Simulation summary

r2SCAN run on Ac1 La1 S4, slab cut parallel to the (010) plane, about 8 Å thick (on the ordered crystal's own axes), with Y for the outermost Ac finished: electron affinity (EA) = 3.26 eV